Computed values

Within r2SCAN, RhIrSb2S2 in P21 is found to have an average volume per atom of 19 Å³/atom.